Task: estimate the CCSD(T)//ωB97X-D3(BJ) result for the gas-phase oxidative addition MoCl4 + SiH4 → MoH(SiH3)Cl4 (remark: the same calculation in ωB97M-V missed its lab check on transition metals' reaction enthalpies; a species has a lower, rearranged form).
Answer: enthalpy change of the reaction at 298 K 108.8 kJ mol⁻¹

Task: estimate the ωB97M-V//ωB97X-D3(BJ) result for the metathesis reaction TaBr5 + SiH2Cl2 → TaHBr4 + SiHBrCl2 in the gas phase (remark: not checked against measurements).
Answer: enthalpy change of the reaction at 298 K 19.6 kJ mol⁻¹, reaction free energy ΔG at 100 °C and 1 bar 12.1 kJ mol⁻¹, reaction free energy ΔG at 200 °C and 1 bar 10.0 kJ mol⁻¹, reaction free energy ΔG at 300 °C and 1 bar 7.8 kJ mol⁻¹ and reaction free energy ΔG at 400 °C and 1 bar 5.6 kJ mol⁻¹

Q: What does ωB97M-V//PBE0-D3(BJ) give for the gas-phase reaction NbCl5 + H2O → NbCl4(OH) + HCl (remark: not checked against measurements)?
A: The reaction enthalpy ΔH_r at T = 298 K is -6.7 kJ mol⁻¹, the G(products) − G(reactants) at 298 K and 1 bar is -10 kJ mol⁻¹, the G(products) − G(reactants) at 500 K and 1 bar is -12 kJ mol⁻¹ and the G(products) − G(reactants) at 700 K and 1 bar is -16 kJ mol⁻¹.

Task: estimate the optB88-vdW//PBE0-D3(BJ) result for the gas-phase reaction SiI4 → SiI3 + I.
Answer: reaction enthalpy Δ_rH at T = 298 K 246.6 kJ mol⁻¹